First-principles data

We ran DFT-HSE06 on As on Al's site in alpha-Al2O3 (space group R-3c) (charge -1, spin 1/2, about C3 symmetry, nucleus: O with 3 Al at 1.82 to 1.92 Å and 1 As at 1.98 Å, 1.98 Å from the atom with the most spin, mean of 3 alike) and found that its isotropic ¹⁷O hyperfine coupling a is 3.41 MHz, its axial ¹⁷O hyperfine coupling b (A∥ = a + 2b) is -4.93 MHz, its quadrupole coupling eQVzz/h of ¹⁷O is 1.71 MHz, its field-gradient asymmetry η is 0.86, its net spin on the atom (in its Voronoi cell) is 0.029 electrons and its net p spin on the atom (in its PAW sphere) is 0.012 electrons. When the (F_i + N_O) complex in low quartz (SiO2) (charge -1, spin 1/2, about C1 symmetry, nucleus: O with 2 Si at 1.61 to 1.62 Å, 2.8 Å from the atom with the most spin) is calculated with r2SCAN on HSE06 geometries (remark: in a test radical the isotropic part was over 25% off the all-electron value), the isotropic ¹⁷O hyperfine coupling a is -4.10 MHz and the axial ¹⁷O hyperfine coupling b (A∥ = a + 2b) is -3.59 MHz. When Si_Hf in monoclinic HfO2 (charge +1, spin 1/2, about C1 symmetry, nucleus: O with 3 Hf at 2.04 to 2.14 Å, 2.71 Å from the atom with the most spin) is calculated with DFT-HSE06, the isotropic ¹⁷O hyperfine coupling a is -5.54 MHz, the axial ¹⁷O hyperfine coupling b (A∥ = a + 2b) is -5.20 MHz, the quadrupole coupling eQVzz/h of ¹⁷O is 0.63 MHz, the field-gradient asymmetry η is 0.87, the net spin on the atom (in its Voronoi cell) is 0.029 electrons and the net s spin on the atom (in its PAW sphere) is 0.001 electrons. We ran DD-PBE0 on HSE06 geometries on the (O_i + H_i) complex in HfZrO4 (space group Pc) (polar orthorhombic phase, Hf and Zr in alternate (001) planes, charge 0, spin 1/2, about C1 symmetry, nucleus: O with 1 H at 0.99 Å, 1 Hf at 2.14 Å and 2 Zr at 2.22 to 2.39 Å, part of the defect, 2.3 Å from the atom with the most spin) (remark: this charge is never the stable one) and found that its isotropic ¹⁷O hyperfine coupling a is -10.2 MHz, its axial ¹⁷O hyperfine coupling b (A∥ = a + 2b) is -3.08 MHz, its quadrupole coupling eQVzz/h of ¹⁷O is -4.50 MHz and its net spin on the atom (in its Voronoi cell) is 0.015 electrons. We ran r2SCAN on HSE06 geometries on Cu_Ti in anatase TiO2 (space group I4_1/amd) (charge +1, spin 2, about Cs symmetry, nucleus: O with 2 Ti at 1.89 to 1.96 Å and 1 Cu at 1.95 Å, 1.95 Å from the atom with the most spin, mean of 2 alike) (remark: a lower, rearranged state exists; in a test radical the isotropic part was over 25% off the all-electron value) and found that its isotropic ¹⁷O hyperfine coupling a is -20.0 MHz and its axial ¹⁷O hyperfine coupling b (A∥ = a + 2b) is -5.78 MHz. When a vacancy of O in ZrSiO4 (space group I41/amd) (charge -1, spin 1/2, about Cs symmetry, nucleus: O with 1 Si at 1.61 Å and 2 Zr at 2.21 to 2.26 Å, 2.26 Å from the atom with the most spin) is calculated with r2SCAN on HSE06 geometries (remark: in a test radical the isotropic part was over 25% off the all-electron value), the isotropic ¹⁷O hyperfine coupling a is 0.92 MHz and the axial ¹⁷O hyperfine coupling b (A∥ = a + 2b) is -0.81 MHz. When the (H_i + N_O) complex in zircon-type HfSiO4 (charge -1, spin 1/2, about C1 symmetry, nucleus: O with 1 Si at 1.60 Å and 2 Hf at 2.18 to 2.22 Å, 2.18 Å from the atom with the most spin) is calculated with PBEsol on HSE06 geometries (remark: this charge is never the stable one; not a gapped ground state in this method), the isotropic ¹⁷O hyperfine coupling a is 5.20 MHz, the axial ¹⁷O hyperfine coupling b (A∥ = a + 2b) is -0.85 MHz and the net spin on the atom (in its Voronoi cell) is 0.026 electrons. When the (O_i + Si_In) complex in bixbyite In2O3 (charge 0, spin 1/2, on the In site with 6 O at a mean 2.19 Å, about C1 symmetry, nucleus: O with 1 Si at 1.68 Å and 3 In at 2.15 to 2.36 Å, 4.56 Å from the atom with the most spin) is calculated with DD-PBE0 on HSE06 geometries (remark: this charge is never the stable one), the isotropic ¹⁷O hyperfine coupling a is -9.18 MHz, the axial ¹⁷O hyperfine coupling b (A∥ = a + 2b) is -4.01 MHz, the quadrupole coupling eQVzz/h of ¹⁷O is -2.21 MHz and the net spin on the atom (in its Voronoi cell) is 0.022 electrons. When the (Zn_Ga + Zn_Ga) complex in InGaZnO4 (space group P2/m) (Ga and Zn ordered in rows, charge -1, spin 1/2, about Cs symmetry, nucleus: O with 1 Ga at 1.88 Å and 2 Zn at 1.94 to 1.97 Å, 2.81 Å from the atom with the most spin, mean of 2 alike) is calculated with DFT-HSE06, the isotropic ¹⁷O hyperfine coupling a is -5.01 MHz, the axial ¹⁷O hyperfine coupling b (A∥ = a + 2b) is -6.40 MHz, the quadrupole coupling eQVzz/h of ¹⁷O is 3.92 MHz, the field-gradient asymmetry η is 0.61, the net spin on the atom (in its Voronoi cell) is 0.034 electrons and the net s spin on the atom (in its PAW sphere) is 0.001 electrons. When Ti_Zr in baddeleyite (ZrO2) (charge -2, spin 1, about C1 symmetry, nucleus: O with 3 Zr at 2.12 to 2.18 Å and 1 Ti at 2.35 Å, 2.35 Å from the atom with the most spin) is calculated with DFT-HSE06, the isotropic ¹⁷O hyperfine coupling a is 0.80 MHz, the axial ¹⁷O hyperfine coupling b (A∥ = a + 2b) is 0.70 MHz, the quadrupole coupling eQVzz/h of ¹⁷O is 0.85 MHz, the field-gradient asymmetry η is 0.76, the net spin on the atom (in its Voronoi cell) is 0.031 electrons and the net p spin on the atom (in its PAW sphere) is 0.003 electrons. We ran DD-PBE0 on HSE06 geometries on the (H_i + V_Zn) complex in zincite (ZnO) (charge 0, spin 1/2, about C1 symmetry, nucleus: O with 4 Zn at 1.95 to 1.99 Å, 3.02 Å from the atom with the most spin) and found that its isotropic ¹⁷O hyperfine coupling a is -3.80 MHz, its axial ¹⁷O hyperfine coupling b (A∥ = a + 2b) is -6.68 MHz, its quadrupole coupling eQVzz/h of ¹⁷O is -0.72 MHz and its net spin on the atom (in its Voronoi cell) is 0.036 electrons. When H_i in Si2N2O (space group Cmc2_1) (charge 0, spin 1/2, about Cs symmetry, nucleus: O with 2 Si at 1.62 Å, 2.44 Å from the atom with the most spin) is calculated with DFT-HSE06 (remark: this charge is never the stable one), the isotropic ¹⁷O hyperfine coupling a is -16.0 MHz, the axial ¹⁷O hyperfine coupling b (A∥ = a + 2b) is -3.59 MHz, the quadrupole coupling eQVzz/h of ¹⁷O is -5.41 MHz, the field-gradient asymmetry η is 0.04, the net spin on the atom (in its Voronoi cell) is 0.020 electrons and the net s spin on the atom (in its PAW sphere) is 0.002 electrons. We ran PBEsol on HSE06 geometries on Mg on Ga's site in β-Ga2O3 (space group C2/m) (charge 0, spin 1/2, on the Ga site with 6 O at a mean 2.00 Å, about C1 symmetry, nucleus: O with 2 Ga at 1.92 to 2.09 Å and 1 Mg at 2.15 Å, with the most spin) and found that its isotropic ¹⁷O hyperfine coupling a is -21.2 MHz, its axial ¹⁷O hyperfine coupling b (A∥ = a + 2b) is -75.8 MHz, its quadrupole coupling eQVzz/h of ¹⁷O is -6.15 MHz and its net spin on the atom (in its Voronoi cell) is 0.521 electrons.